Calculated properties

diamond cubic Si [Fd-3m], Se on Si's site next to interstitial H, charge 0, spin 1/2, about C3v symmetry, nucleus: Si with 4 Si at 2.35 to 2.36 Å, 3.86 Å from the atom with the most spin, mean of 3 alike by PBEsol on HSE06 geometries (remark: the cell is far too small for this state) → Voronoi atomic spin population ρ 0.009 electrons
4H-carborundum, Ga_Si–Cᵢ pair, 4H polytype, charge 0, spin 1/2, on the quasi-cubic site of Si, about Cs symmetry, nucleus: C with 1 C at 1.28 Å, 2 Si at 1.80 to 1.97 Å and 1 Ga at 2.20 Å, part of the defect and with the most spin, mean of 2 alike by HSE06 hybrid DFT → A_iso(¹³C) 90.1 MHz, ¹³C anisotropic hyperfine parameter b (A∥ = a + 2b) 28.9 MHz, Voronoi atomic spin population ρ 0.291 electrons, l = 0 projected spin population in the atom's PAW sphere 0.017 electrons, l = 1 component of the spin population in the atom's PAW sphere 0.143 electrons
PtAl [P213], free-standing 1.22 nm thick (100) film, 10 atomic layers, both faces Al/Pt-terminated and cut 0.92 Å above the next Al/Pt layer, with 4.2 N atoms/nm² adsorbed in an ordered layer on the top face by RPBE on rescaled r²SCAN geometries (remark: this method missed its lab check on elements' work functions) → average work function of the top and bottom surfaces 4.76 eV
cristobalite-like germanium(IV) selenide [I4̄2d], Moᵢ defect by G₀W₀@r²SCAN + r²SCAN+rVV10 relaxation energies (remark: a lower state may be missing; less sure for a partly filled d or f shell; not converged with the cell's size; not checked against measurements) → charge-state transition level (+1/0) referenced to the VBM 1.45 eV, charge-state transition level (0/-2) referenced to the VBM 1.93 eV
Ga-Zn-O in the amorphous phase (Ga:Zn at. ratio 1:2), O atom (bonded to 1 Ga and 3 Zn at 1.85 to 2.20 Å), defect-free, quenched sample 6 by HSE06 on r²SCAN geometries (remark: such values missed their lab check; a learned potential made the glass) → oxygen-17 quadrupolar coupling C_Q -2.97 MHz
wurtzite cadmium monosulfide, I_S defect, with the pure elements as reservoirs by HSE06 hybrid DFT (remark: not checked against measurements) → midgap formation energy 0.29 eV, lowest-formation-energy charge state at midgap 1 e, formation energy at the VBM for charge state +1 -0.83 eV
tetragonal germanium(IV) oxide, Co_Ge defect, charge -2, spin 3/2, about D2h symmetry, nucleus: Co with 6 O at 2.01 Å, part of the defect and with the most spin by PBEsol on HSE06 geometries → Voronoi atomic spin population ρ 2.550 electrons
GaN(10-10), with one F on each top Ga and one H on each top N, Cl atom (in Cl2MoO2; bonded to Mo; one of 2 alike) of reacted MoO2Cl2 (turned into Cl2FMoO2 (with F from the slab, on F and Ga)), coverage 1.01 per nm² by PBEsol ΔSCF on r²SCAN+rVV10 geometries (remark: its lab check passed, but had no case like this; other products may be lower) → Cl 2p3/2 core ionization energy (relative to the vacuum level of the surface with no adsorbate, calibrated using one experimental peak) 204.56 eV
Janus monolayer PbGeTe₂ of SnS type with Ge–Te in the top sublayer and Pb–Te in the bottom sublayer, in a form that is relaxed from a start with the two planes slid opposite ways, and the metals close together between the chalcogens, on the polar form's lattice by r2SCAN meta-GGA (remark: not checked against measurements) → total energy with respect to the polar structure 158.76 meV per 4-atom cell
aqueous cleavage of the Si-O bond of SiH(CH₃)₂-OSiH₃ (a cluster model of a silylated oxide or low-k film) by acid hydrolysis with H₃O⁺, 3 further explicit waters, etchant at 1 mol/L, associative path by r²SCAN-D4/SMD//B3LYP-D4 (remark: this method missed its lab check; probably too high, as the hydronium must stay beside the bond) → Gibbs free energy of association of the separated reactants into the reactant complex at 25 °C 38.1 kJ mol⁻¹, G(adduct intermediate) − G(separated reactants) at 25 °C 89.0 kJ mol⁻¹, ΔG of the product complex vs. separated reactants (25 °C) 47.8 kJ mol⁻¹
Cu₂Al₃ [P3̄m1], Oᵢ–V_Al pair, vacancy on the 2d Al site by r²SCAN + defect scattering theory (remark: not checked against measurements; only metastable, as the same atoms are lower as a pair) → direction-averaged residual resistivity per atomic percent in the dilute limit 32.3 μΩ cm per at.%, residual resistivity increase per at.% of defects along [100], dilute limit 30.0 μΩ cm per at.%, out-of-plane (c-axis) residual resistivity per at.%, dilute limit 36.8 μΩ cm per at.%
monoclinic HfO₂(1̄11) after fluorination to a coverage of 18.3 F/nm², one impact of a neutral 75 eV Ar atom, incident along the normal, aimed at a point 0.1 Å from the highest atom, which is F, on a line that passes 0.08 Å from F 1.8 Å above the top and 0.69 Å from Hf at the top, slab at 0 K by r²SCAN molecular dynamics (remark: not checked against measurements; one trajectory, not a mean) → kinetic energy of the scattered Ar 0.19 eV, fraction of incident energy retained by the reflected Ar 0.3 %, kinetic energy of the F ejected from the front 26.59 eV, exit angle of the F ejected from the front (from the normal) 49 degrees, final polar angle of the scattered Ar atom relative to the surface normal 14 °, scattering angle of reflected Ar relative to the incident direction 166 °